With r2SCAN meta-GGA, we obtain for TiSi$_2$ (titanium disilicide) (P6$_2$22) (C40-type structure, tensile axis [10-10], uniaxial stress state) (remark: not checked against measurements) an engineering tensile strain at peak stress of 12.5 %.